Q: What does optB86b-vdW+U give for Li2CrInO4 in C2/m?
A: The magnetic moment is 0.00 μB per atom.

Task: estimate the DFT (r2SCAN) result for HfAgInSn in Pmmm, no. 47.
Answer: electron-phonon coupling constant λ 0.439 and electrons' mean free path at 300 K 8.783 nm

Task: estimate the AM05 result for Hf6Nb2WIn3 in Cmmm, no. 65.
Answer: density of states within about 0.4 eV of the Fermi level 0.808 states/eV per atom

Task: estimate the DFT (r2SCAN) result for BaMgS2 in Pmmn.
Answer: volume 25.5 Å³ per atom

Task: estimate the rSCAN result for magnesium boronitride (Mg3BN3) in P4/mmm, no. 123 (+2.4% uniaxial strain along [110], other dimensions held).
Answer: energy relative to the unstrained cell 3.383 meV/atom and uniaxial stress, positive in tension 4.400 GPa

Q: What does LDA+SOC give for HgF in I4/mmm (at 8 GPa) (remark: without LO-TO splitting)?
A: The highest zone-center phonon is 347 cm⁻¹.

Task: estimate the SCAN result for HfTiNi2Ge4 in P4mm, no. 99 (at 10 GPa).
Answer: computed band gap 0.00 eV

Task: estimate the WC result for rock-salt cadmium(II) selenide.
Answer: computed band gap 0.00 eV
When CdSe (phase not stated) is measured, the band gap is 1.74 eV (bulk, direct).